Simulation summary

orthorhombic thorium beryllium silicide (Th$_{2}$BeSi) (Amm2, No. 38) by r2SCAN => B$_{0}$ 73 GPa
Hf7ZrC8 (Fm-3m) by r2SCAN => B$_{0}$ 244 GPa